Computed values

r2SCAN+rVV10 run on model ruthenium native oxide, disordered RuO2 on Ru(0001), OH density 3.8 per nm², trimethylaluminium adsorbed, surface cell area 1.57 nm² (remark: a lower, reacted state exists; includes a change of the surface's moments; includes a rearrangement of the surface; one patch of a glass that a learned potential made) finished: change in the surface-normal dipole moment per cell on adsorption, positive if its positive end is on the vacuum side = 0.74 e Å, adsorption-induced work function change = -0.85 eV, shift in the adsorption energy due to zero-point vibrations = 0.15 eV, entropy change upon adsorption within the harmonic approximation, T = 250 °C, p = 1 bar = -222 J/(mol K)
r2SCAN+rVV10 run on amorphous SiO2 surface with an OH density of 4.1 nm⁻², (1,3-cyclohexadiene)(methylcyclopentadienyl)iridium adsorbed, surface cell area 1.45 nm² (remark: one patch of a glass that a learned potential made; the slab has a lower form) finished: change in the surface-normal dipole moment per cell on adsorption, positive if its positive end is on the vacuum side = 0.24 e Å, shift in the adsorption energy due to zero-point vibrations = 0.04 eV, entropy change upon adsorption within the harmonic approximation, T = 250 °C, p = 1 bar = -193 J/(mol K)
r2SCAN+rVV10 run on hydrogen-terminated 4H-SiC(0001) surface with one H bonded to each topmost Si, tricarbonyl(trimethylenemethane)ruthenium adsorbed, surface cell area 0.98 nm² (remark: on the hexagonally stacked one of this polytype's two terraces) finished: change in the surface-normal dipole moment per cell on adsorption, positive if its positive end is on the vacuum side = 0.06 e Å, shift in the adsorption energy due to zero-point vibrations = 0.01 eV, entropy change upon adsorption within the harmonic approximation, T = 250 °C, p = 1 bar = -168 J/(mol K)
r2SCAN+rVV10 run on amorphous MoO3 with 4.1 OH per nm² (a model of molybdenum's native oxide), carrying the product of MoOCl4 → MoOCl3* + Cl*, H2 adsorbed, 1.46 nm² cell (remark: one patch of a glass that a learned potential made; the precursor's own reaction is doubtful) finished: change in the surface-normal dipole moment per cell on adsorption, positive if its positive end is on the vacuum side = 0.01 e Å, shift in the adsorption energy due to zero-point vibrations = 0.03 eV, entropy change upon adsorption within the harmonic approximation, T = 250 °C, p = 1 bar = -44 J/(mol K)
r2SCAN+rVV10 run on W(110)-(2×1)-O (0.5 ML, threefold hollow sites), bis(cyclopentadienyl)ruthenium adsorbed, surface cell area 1.13 nm² finished: change in the surface-normal dipole moment per cell on adsorption, positive if its positive end is on the vacuum side = 0.42 e Å, adsorption-induced work function change = -0.68 eV, shift in the adsorption energy due to zero-point vibrations = 0.02 eV, entropy change upon adsorption within the harmonic approximation, T = 250 °C, p = 1 bar = -155 J/(mol K)
r2SCAN+rVV10 run on amorphous Si3N4 with 4.3 NH2 and 4.3 NH per nm², carrying the product of Ru(PhEt)(Et-chd) → Ru(PhEt)* + Et-chd, H2 adsorbed, surface cell area 1.16 nm² (remark: includes a rearrangement of the surface; one patch of a glass that a learned potential made; the precursor's own reaction is doubtful; the reference surface relaxed to a lower form; the slab has a lower form) finished: change in the surface-normal dipole moment per cell on adsorption, positive if its positive end is on the vacuum side = 0.12 e Å, shift in the adsorption energy due to zero-point vibrations = 0.05 eV, entropy change upon adsorption within the harmonic approximation, T = 250 °C, p = 1 bar = -66 J/(mol K)
r2SCAN+rVV10 run on Si(100)-2×1 fully covered by H–Si–Si–NH2 dimers with the same orientation along the row, tetrakis(ethylmethylamido)hafnium adsorbed, surface cell area 1.18 nm² (remark: crowded by its periodic images) finished: change in the surface-normal dipole moment per cell on adsorption, positive if its positive end is on the vacuum side = -0.17 e Å, shift in the adsorption energy due to zero-point vibrations = 0.07 eV, entropy change upon adsorption within the harmonic approximation, T = 250 °C, p = 1 bar = -255 J/(mol K)
r2SCAN+rVV10 run on TiN(111), with a full layer of O in the places of the next N, and H on one O in three, carrying the product of O-H* + MoCp2H2 → O-MoH(C5H5)2* + H2, H2 adsorbed, surface cell area 0.93 nm² (remark: the precursor's own reaction is doubtful; the reference surface relaxed to a lower form) finished: change in the surface-normal dipole moment per cell on adsorption, positive if its positive end is on the vacuum side = -0.03 e Å, adsorption-induced work function change = 0.05 eV, shift in the adsorption energy due to zero-point vibrations = 0.07 eV, entropy change upon adsorption within the harmonic approximation, T = 250 °C, p = 1 bar = -82 J/(mol K)